DFT results

Ti2TaC3 (Immm); MACE-MPA-0 (machine-learned potential); energy of mixing ΔE_mix (reference states: TaC and TiC, both in space group Fm-3m): -63.22 meV/atom